[HSE] elemental silicon, silver substitutional, charge 0, spin 1/2, about Cs symmetry, nucleus: Si with 4 Si at 2.35 to 2.36 Å, 3.78 Å from the atom with the most spin, mean of 4 alike (remark: not the lowest state that a search found; not HSE06's ground state; may be spin-contaminated; sensitive to the k-mesh; rough, as it's sensitive to the k-mesh; the isotropic part lacks core polarization): isotropic ²⁹Si hyperfine coupling a = -20.6 MHz, axial ²⁹Si hyperfine coupling b (A∥ = a + 2b) = -4.45 MHz